[r2SCAN+rVV10] α-cristobalite SiO2(101) with single silanols (one OH per surface Si) at 4.9 per nm², reaction O-H* + Ta(NMe2)5 → O-Ta(NMe2)4* + HNMe2 (first ligand exchange), surface supercell of 1.63 nm²: d_Ta-O (new bond, final state) = 2.03 Å
[r2SCAN+rVV10] amorphous InGaZnO4 surface with an OH density of 6.9 nm⁻², reaction O-H* + Ta(NtBu)(NEt2)3 → O-Ta(NtBu)(NEt2)2* + HNEt2 (first ligand exchange), surface supercell of 1.16 nm² (remark: one patch of a glass that a learned potential made): d_Ta-O (new bond, final state) = 1.90 Å